With ωB97X-D3(BJ), we obtain for gaseous SiF(NMe2)2⁻ (singlet, anion of: bis(dimethylamido)fluorosilicon) a r(Si-F) of 1.699 Å, a minimum Si–N distance between central atom and ligand of 1.792 Å, a maximum centre-to-ligand Si–N distance of 1.836 Å, a minimum bond angle θ(F–Si–N) of 94 deg, a maximum F-Si-N angle of 102 deg and a N–Si–N valence angle of 96 deg.